First-principles data

compound, symmetry, system, theory, remark, result
V2TiTa2N5, #156, -, WC, -, D(E) averaged from about 0.2 eV below to about 0.2 eV above EF 0.325 states/eV per atom
ZnRhPt2, #25, -, HSE06 hybrid DFT, -, D(E) averaged from about 0.2 eV below to about 0.2 eV above EF 0.778 states/eV per atom; average Fermi velocity 3.866 10⁵ m/s
NbTaV2C4, #25, -, GGA-PBEsol, -, D(E) averaged from about 0.2 eV below to about 0.2 eV above EF 0.460 states/eV per atom; Hill-averaged shear modulus GH 217.8 GPa; Young's modulus (Voigt–Reuss–Hill average) 532.9 GPa; Poisson's ratio (Voigt–Reuss–Hill average) 0.224; longitudinal sound speed in the polycrystalline material 8.313 km/s; shear sound speed (polycrystalline) 4.961 km/s
VSn2S3Se3, R3, -1.2% biaxial strain in the (0001) plane, rVV10, -, D(E) averaged from about 0.2 eV below to about 0.2 eV above EF 0.321 states/eV per atom; ΔE vs. the undeformed cell 2.651 meV per atom; average of the two in-plane principal stresses (tension taken as positive) -1.472 GPa
ZrAuBr6, P-1, -, r2SCAN+D3(BJ), -, D(E) averaged from about 0.2 eV below to about 0.2 eV above EF 0.568 states/eV per atom
Lu3MgO, #221, -, GGA-PBEsol, doubtful, D(E) averaged from about 0.2 eV below to about 0.2 eV above EF 0.456 states/eV per atom
LiAu3Lu4, #123, -, LDA+SOC, -, D(E) averaged from about 0.2 eV below to about 0.2 eV above EF 0.522 states/eV per atom
Al4NiRh3, #123, -, WC, -, D(E) averaged from about 0.2 eV below to about 0.2 eV above EF 0.404 states/eV per atom
ZnCaGe, #129, -, DFT-LDA, -, D(E) averaged from about 0.2 eV below to about 0.2 eV above EF 0.175 states/eV per atom
GaIr, #62, -, r2SCAN meta-GGA, -, D(E) averaged from about 0.2 eV below to about 0.2 eV above EF 0.461 states/eV per atom
WV2C3, Cm, -, r2SCAN meta-GGA, -, D(E) averaged from about 0.2 eV below to about 0.2 eV above EF 0.784 states/eV per atom; direction-averaged ωp 3.713 eV; direction-averaged ρλ 9.854 10⁻¹⁶ Ω m²
GaTa2C MAX phase, #194, uniaxial [1-100] strain of -1.2%, r2SCAN meta-GGA, -, D(E) averaged from about 0.2 eV below to about 0.2 eV above EF 0.349 states/eV per atom; ΔE vs. the undeformed cell 1.587 meV per atom; axial stress under uniaxial loading (tensile positive) -3.165 GPa